{"formula": "HfSiN", "sg": "Cmmm", "xc": "PET-OMat-S (machine-learned potential)", "formation energy per atom [eV atom⁻¹]": -0.38}
{"formula": "Ga5Al3Se8", "sg": "P3m1", "xc": "PET-OMat-S+D3(BJ) (machine-learned potential)", "formation energy per atom [eV atom⁻¹]": -0.60}
{"formula": "VPt₂Si₃", "sg": "Pmc2₁", "xc": "optB88-vdW", "remark": "doubtful: it includes the strain energy of another functional's geometry", "formation energy per atom [eV atom⁻¹]": -0.50}
{"formula": "GeSc₂Te₄", "sg": "I-4m2", "xc": "DFT (PBEsol)", "formation energy per atom [eV atom⁻¹]": -0.82}